Calculations on Bi substituting for Te (site 3 of 4) in WMoTe4 (P21/m) (1 in 16) with SevenNet-l3i5 (machine-learned potential) (remark: doubtful: it includes the strain energy of another functional's geometry) yield a substitution energy of 1.23 eV.
With DFT (PBEsol), we obtain for W substituting for Sc (site 2 of 2) in Sc6CdIn (P-6m2) (1 in 18) a substitution energy of 1.14 eV.
Calculations on the Mo_V defect in tetragonal lutetium vanadium sulfide (LuVS4) (I41/amd, no. 141) (1 in 6) with AM05 (remark: doubtful: it includes the strain energy of another functional's geometry) yield a substitution energy of 1.35 eV.
Calculations on the Tl_Pb defect in cubic strontium lead niobium oxide (SrPbNb2O6) (Fm-3m, no. 225) (1 in 4) with PET-OMat-S (machine-learned potential) yield a substitution energy of -0.88 eV.
Calculations on the C_P defect in rock-salt InP (1 in 16) with r2SCAN meta-GGA (remark: doubtful: it includes the strain energy of another functional's geometry) yield a substitution energy of 3.28 eV.
With PET-OMat-S (machine-learned potential), we obtain for Ge substituting for Al in ScAlO3 (R3c) (1 in 8) a substitution energy of 4.66 eV.
Calculations on Ni substituting for Cu in RuCu2Al6 (P-3m1) (1 in 8) with revTPSS (remark: doubtful: it includes the strain energy of another functional's geometry) yield a substitution energy of -0.78 eV.
Calculations on the Bi_Ge defect (next to 3 Ge and 1 Si) in triclinic Ge7Si5 (P1, no. 1) (1 in 21) with DFT (PBEsol) yield a substitution energy of 1.38 eV.
Calculations on Ti substituting for Ga (site 1 of 2) in Ga2InP3 (P3m1) (1 in 8) with DFT-LDA (remark: doubtful: it includes the strain energy of another functional's geometry) yield a substitution energy of 0.52 eV.
With DFT (PBE), we obtain for the Cd_Al defect (next to 2 Ir and 6 Rh) in monoclinic IrRh2Al3 intermetallic (C2/m, no. 12) (1 in 12) (remark: doubtful: it includes the strain energy of another functional's geometry) a substitution energy of 2.25 eV.
Calculations on Sb substituting for Ge (next to 3 Ge and 1 Si) in Ge2Si (Pmn21) (1 in 16) with LAK (remark: doubtful: it includes the strain energy of another functional's geometry) yield a substitution energy of 1.21 eV.
With DFT (PBEsol), we obtain for the Cu_Au defect in A15 Ti3Au (1 in 8) a substitution energy of 1.37 eV.